Within PBEsol on r²SCAN+rVV10 geometries, a free-standing (001) film of 6 cation layers cut from antipolar orthorhombic (Pbca) Hf0.5Zr0.5O2 (indexed on a 10.0 × 5.2 × 5.1 Å cell, Hf and Zr in alternate planes, with 2 × (O replaced by NH) on each face per 53 Å² cell) (remark: not checked against measurements; sensitive to the arrangement of H) is found to have an absolute electrostatic potential energy difference between the vacuum regions on either side of the slab of 0.00 eV. Within r²SCAN on r²SCAN+rVV10 geometries, a free-standing (001) film of 6 cation layers cut from tetragonal (P42/nmc) HfO2 (indexed on a 3.6 × 3.6 × 5.2 Å cell, with 2 H2O taken up on each face per 25 Å² cell) (remark: not checked against measurements; the film left that phase as it relaxed, and what it became depends on the search; sensitive to the arrangement of H) is found to have an absolute electrostatic potential energy difference between the vacuum regions on either side of the slab of 0.00 eV. a free-standing (010) film of 6 cation layers cut from monoclinic (P21/c) ZrO2 (with 2 H2O taken up on each face per 27 Å² cell) was studied in HSE06 on r²SCAN+rVV10 geometries (remark: not checked against measurements; sensitive to the arrangement of H), where its absolute electrostatic potential energy difference between the vacuum regions on either side of the slab equals 0.00 eV and its change in ionization potential relative to the bare film (from the bulk VBM, averaged over both surfaces) equals -2.03 eV. an unsupported 10-cation-layer (110) film of zinc-blende ZnO (space group F-43m) (indexing cell 4.5 × 4.5 × 4.5 Å, surface cell 2×2, HF coverage per face: 3 per 58 Å²) was studied in r²SCAN on r²SCAN+rVV10 geometries (remark: not checked against measurements; sensitive to the arrangement of H), where its absolute electrostatic potential energy difference between the vacuum regions on either side of the slab equals 0.01 eV. Within r²SCAN on r²SCAN+rVV10 geometries, a (100) slab in vacuum with 8 cation layers cleaved from bulk rock-salt GaN (space group Fm-3m) (2×2 surface unit cell, area 36 Å², H<sub>2</sub>O adsorbed on both sides, 2 on each) (remark: not checked against measurements; it may have no barrier to the lower form; sensitive to the arrangement of H; only metastable) is found to have an absolute electrostatic potential energy difference between the vacuum regions on either side of the slab of 0.00 eV.